Simulation summary

Calculations on La3NiIn5 (P-62m) with DFT-r2SCAN yield a mean atoms-in-molecules (AIM) charge on La of 1.34 e, a mean atoms-in-molecules (AIM) charge on Ni of -0.80 e and a mean atoms-in-molecules (AIM) charge on In of -0.64 e.